When tetragonal O2SnZn (P4/nmm, #129) is calculated with DFT (PBE) (remark: doubtful: the gap is so narrow that the bands may be crossed or inverted), the calculated minimum direct energy gap is 1.170 eV.

When La3Pt2 (R-3) is calculated with DFT (PBEsol), the V/N is 26.7 A^3/atom.